Within r2SCAN, KPH2S2 (C2/c) is found to have a hole mass (along [10−1]) of 1.3 m_e, a hole mass (along b) of 6.6 m_e and a hole mass (at 9° from [101]) of 12 m_e. Ga2Au4CuLa (R-3m, No. 166) was studied in r2SCAN, where its elastic constant (C11) equals 164 GPa, its elastic constant (C12) equals 92.2 GPa, its elastic constant (C13) equals 77.0 GPa, its elastic constant (C33) equals 130 GPa, its elastic constant (C44) equals 22.2 GPa and its elastic constant (C14) equals -11.9 GPa. AgCuSc4 (F-43m, No. 216) was studied in r2SCAN, where its mean Bader charge (Sc) equals 1.24 e, its mean Bader charge (Cu) equals -2.42 e and its mean Bader charge (Ag) equals -1.88 e. BaLa2CrN4 (Cmcm) was studied in r2SCAN, where its states at the Fermi level equals 0.17 per eV per atom.